{"formula": "BCl3 + clean bixbyite Y2O3(111) system", "case": "adsorbed as the whole molecule, 0.52 per square nanometre", "xc": "rev-vdW-DF2//r2SCAN+rVV10", "remark": "not checked against measurements; at best metastable, as a reacted form is lower in r2SCAN+rVV10", "adsorption energy (negative if bound) [eV]": -3.13}
{"formula": "bare InP (110) surface", "case": "reaction AsH2C(CH3)3(g) → AsHC(CH3)3* + H* (dissociative adsorption; AsHC(CH3)3 goes to the In atom and H to the P atom) at two bonded surface atoms (bare In and bare P), in-plane supercell area of 1.47 nm²", "xc": "r2SCAN+rVV10", "As-In distance at the transition state (a bond that the reaction forms) [Å]": 2.66, "H-P distance at the transition state (a bond that the reaction forms) [Å]": 1.71, "As-H distance at the transition state (a bond that the reaction breaks) [Å]": 1.84, "lower bound on the transition state's imaginary frequency [cm-1]": 693}